Computed values

formula  case  functional  remark  ionic polarization calculated from formal charges [μC/cm2]
anatase TiO2 with 1 Al for Ti and 1 P for Ti in 16 formula units  lowest arrangement found, stress-free, space group P1, the ideal anatase cell's axes a ≤ b  r2SCAN+rVV10  not checked against measurements; the cell is polar, so this may be a frozen ferroelectric's response; includes local shifts around the defects  9.3